Computed values

Stillinger-Weber (force field) gives CdHg2Zn5Se8 (Pm) a volume of 24.6 A^3/atom.
DFT-PBEsol predicts that MgNi<sub>3</sub>O<sub>4</sub> (R-3m) (-2.4% biaxial strain in the (11-20) plane) has a volume of 8.6 A^3/atom.
PET-OMAD-S (machine-learned potential) gives ScBN<sub>2</sub> (R3m) a volume of 9.8 A^3/atom.
PET-MAD-S 1.6 (machine-learned potential) predicts that Mg<sub>2</sub>ZnTe<sub>3</sub> (I-4m2) has a volume of 31.9 A^3/atom.